First-principles data

[r2SCAN] Li3Fe4CoO8 [No. 2]: largest atomic spin magnetic moment = 4.040 μB
[PBEsol] SrMoN2 [P4/nmm], at 20 GPa (remark: doubtful): largest atomic spin magnetic moment = 0.498 μB